formula	space group	theory	remark	E_form [eV atom⁻¹]
BaSiSe3	C2/m	LAK	-	-1.26
Hf4Ir4BiSb3	P-43m	PBEsol	-	-0.82
TlGeSbCl6	P312	OFR2	-	-0.92
TiNbP2	P-3m1	r²SCAN	-	-1.12
Au2Ni4MnMgN2	I4/mmm	r²SCAN	not the ground state	-0.28
AlGaNSb	Pmn2_1	MACE-MPA-0 (machine-learned potential)	doubtful: it relaxed to a cell whose proportions differ from the given one's by over 8%	-0.18
SnAu2Zn	Fm-3m	WC	-	-0.05
ordered AlP0.8Sb0.2	I-4	PBEsol	-	-0.46
Au4Ag4SeS3	Cm	PBEsol	-	0.00
ordered AlP0.8As0.2	I-4	r²SCAN	-	-0.72
V3CN2	Immm	PBEsol	-	-0.97
Tl2PbSe2O8	R-3m	r²SCAN	-	-0.98